Calculated properties

Mn2VGa3 [No. 123] by PET-OMat-S (machine-learned potential) -> shear modulus (Hill average) 55.11 GPa, Young's modulus (Hill average) 143.0 GPa, elastic constant C11 231.6 GPa, elastic constant C12 22.78 GPa, elastic constant C13 93.33 GPa, elastic constant C33 176.1 GPa
MgHg3SSe3 [No. 156] by SG4 -> shear modulus (Hill average) 13.42 GPa, Young's modulus (Hill average) 37.01 GPa, elastic constant C11 70.96 GPa, elastic constant C12 45.62 GPa, elastic constant C13 36.98 GPa, elastic constant C33 78.51 GPa
In2Tl2Al3Sb7 [No. 160] by PET-OMat-S (machine-learned potential) -> shear modulus (Hill average) 18.32 GPa, Young's modulus (Hill average) 47.53 GPa, elastic constant C11 66.38 GPa, elastic constant C12 25.97 GPa, elastic constant C13 22.92 GPa, elastic constant C33 75.07 GPa
MoIr2Co [Ama2] by PET-OMat-S (machine-learned potential) -> shear modulus (Hill average) 149.9 GPa, Young's modulus (Hill average) 381.8 GPa, Poisson's ratio (Hill average) 0.273, longitudinal speed of sound in a polycrystal 5.435 km/s, transverse speed of sound in a polycrystal 3.036 km/s, elastic Debye temperature 419.9 K
Ti6Co5Ni [No. 71] by MACE-MPA-0 (machine-learned potential) -> shear modulus (Hill average) 36.83 GPa, Young's modulus (Hill average) 102.6 GPa, Poisson's ratio (Hill average) 0.393, longitudinal speed of sound in a polycrystal 5.603 km/s, transverse speed of sound in a polycrystal 2.355 km/s, elastic Debye temperature 334.3 K
La3AsS3 [P21/m] by DFT-PBEsol -> shear modulus (Hill average) 27.39 GPa, Young's modulus (Hill average) 71.92 GPa, Poisson's ratio (Hill average) 0.313, longitudinal speed of sound in a polycrystal 4.492 km/s, transverse speed of sound in a polycrystal 2.344 km/s
AgAl6Sn [No. 123] by PET-MAD-S 1.6 (machine-learned potential) -> shear modulus (Hill average) 22.79 GPa, Young's modulus (Hill average) 62.60 GPa, elastic constant C11 111.0 GPa, elastic constant C12 73.25 GPa, elastic constant C13 64.93 GPa, elastic constant C33 113.2 GPa
Zn3CuS4 [No. 215] by DFT-r2SCAN -> shear modulus (Hill average) 26.61 GPa, Young's modulus (Hill average) 71.91 GPa, elastic constant C11 100.1 GPa, elastic constant C12 70.62 GPa, elastic constant C44 39.48 GPa, Poisson's ratio (Hill average) 0.351